Simulation summary

compound & system & method & remark & result \\
\hline
monoclinic gallium oxide & potassium replacing gallium (K_{Ga}), charge +2, spin 2, on the Ga site with 4 O at a mean 1.84 Å, about C1 symmetry, nucleus: O with 2 Ga at 1.97 to 1.99 Å and 1 K at 2.23 Å, with the most spin & r²SCAN on HSE06 geometries & a lower, rearranged state exists; the ground state is unsure; in a test radical the isotropic part was over 25% off the all-electron value & isotropic ¹⁷O hyperfine constant A_iso -25.1 MHz; electron–nuclear dipolar coupling constant T for ¹⁷O (A∥ = A_iso + 2T) -31.3 MHz \\
interstitial H in amorphous In-Ga-Zn oxide (In:Ga:Zn = 2:3:1) & 174-atom sample no. 6 & r²SCAN + transition-state theory & a learned potential made the glass; the activation energy is too high, to judge by measurements & log D_0 (base 10, D_0 in cm²/s) from the Arrhenius relation D = D_0 exp(-E_a/kT), q = +1, 100 to 400 °C -1.7 \\
amorphous SiO₂ slab bearing 4.1 OH per square nanometer of surface & band of the symmetric C-H stretch of CH2 bonded to C and N (2 modes per cell) at the reacting site after the step O-H* + SiMe3(NEt2) → O-SiMe2(NEt2)* + CH4, cell area 1.5 nm² & GGA-PBEsol & not checked against measurements; one small patch, and a learned potential made the glass; the product may have lower forms & IR intensity per cell from the dynamic dipole normal to the surface 11 km/mol \\
*Ir(CH₂CHCH₂)₃ → *Ir(CH₂CHCH₂)₂(CH₂CCH₂) + *H on NH*-precovered Ir(111), 5.6 NH* nm⁻² & surface cell area 1.61 nm² & r²SCAN+rVV10//rev-vdW-DF2 & the same calculation in rev-vdW-DF2 missed its lab check on clean surfaces' barriers; the layer has a lower arrangement that the search missed; the search may have missed a lower arrangement of the layer; any barrier to entering the layer is left out & transition-state level on the energy profile, with the gas-phase reactant as zero -0.17 eV \\
amorphous In-Ga oxide (In:Ga = 2:1) & In atom (with a share of the trapped electrons; neighbours O at 2.08, 2.15, 2.27 and 2.33 Å; nearest metal In at 2.83 Å; 1.94 Å from the defect) at an O vacancy (charge 0; the missing O was bonded to 2 In and 1 Ga; nearest metals In at 1.7 Å, In at 1.9 Å, Ga at 2.0 Å, In at 3.6 Å and In at 3.8 Å) & r²SCAN & not checked against measurements; a learned potential made the glass; with the core hole its sign may differ & initial-state In 1s binding energy relative to the average for indium in the defect-free film 0.10 eV; initial-state In 1s core-level binding energy shift relative to the same atom in the defect-free structure -0.03 eV \\
V_O at the 180° (010) domain wall in orthorhombic Pca2_1 HfO₂ & tetragonal order parameter of equal sign on both sides, polar layers in registry, charge q = +1, defect at (0.25, 0.25, 0.25) referred to the nonpolar parent cell, O site (CN 4), 53 Å² of wall per defect, wall moves by O shifting within its tetrahedral cation cage & LDA on r²SCAN+rVV10 geometries & not checked against measurements; uncorrected for its images' field, which can attract the wall & overall migration barrier of the domain wall past the defect in the easier direction 0.659 eV; overall energy barrier for the domain wall to pass the defect, harder direction 0.659 eV \\
gaseous InCl2(OCH2CF3) & name: dichloro(2,2,2-trifluoroethoxo)indium & G0W0@ωB97X-D3(BJ)//ωB97X-D3(BJ) & not checked against measurements & ionization energy of occupied level 14, counted from the highest, degenerate levels grouped 17.7 eV; ionization energy of occupied level 15, counted from the highest, degenerate levels grouped 17.8 eV; ionization energy of occupied level 16, counted from the highest, degenerate levels grouped 19.6 eV; ionization energy of occupied level 17, counted from the highest, degenerate levels grouped 21.0 eV; ionization energy of occupied level 18, counted from the highest, degenerate levels grouped 22.8 eV; ionization energy of occupied level 19, counted from the highest, degenerate levels grouped 24.4 eV \\
one Cr atom on free-standing pristine monolayer 1H-WSe2, at 6% biaxial tension & - & rev-vdW-DF2 on r²SCAN+rVV10 geometries & the same calculation in r2SCAN+rVV10 missed its lab check; the top is a crossing of two electronic states & transition-state energy for penetration relative to the free atom -0.83 eV \\
protonolysis reaction Sn(NH₂)Cl₃(g) + NH₃(g) → Sn(NH₂)₂Cl₂(g) + HCl(g) & - & PBE0-D3(BJ)//ωB97X-D3(BJ) & - & heat of reaction ΔH at 298 K 70.1 kJ mol⁻¹ \\
O-site Cl in amorphous In-Ga mixed oxide ([In]:[Ga] = 1:5) & 3-fold O site, pre-defect bonds to Ga of 1.83/1.95/1.95 Å & HSE & a learned potential made the glass; not checked against measurements; one site in one model; includes a lasting rearrangement of the glass & Fermi level, counted upwards from the conduction band minimum, at which the ion takes two electrons and parts into a neutral O vacancy and a distant ion (charge +1) 1.04 eV \\
layered hexagonal (held flat) Al0.67Sc0.33N with P on 4.17% of the anion sites & stress-free, one quasi-random Al32Sc16P2N46 cell & r²SCAN & not checked against measurements & unit-cell parameter a 3.479 Å; c lattice parameter 4.300 Å \\
HfCpCl adsorbed on Hf/N-terminated HfN(100) & - & rev-vdW-DF2 & - & shortest Hf–N bond length between adsorbate and surface 2.12 Å; nearest-neighbour distance from adsorbate Hf to surface Hf 3.12 Å; shortest C–Hf bond length between adsorbate and surface 2.71 Å; shortest Cl–Hf bond length between adsorbate and surface 2.64 Å; longest Hf–C bond in the adsorbed species 2.54 Å; r_max(C–C), adsorbate-internal bonds 1.44 Å \\